Calculated properties

Ba$_5$Ta$_4$O$_{15}$(0001) covered by cesium fluoride (100) by r2SCAN+rVV10 with HSE06 band edges -> valence offset (film less substrate) -1.56 eV, conduction offset (film less substrate) 1.44 eV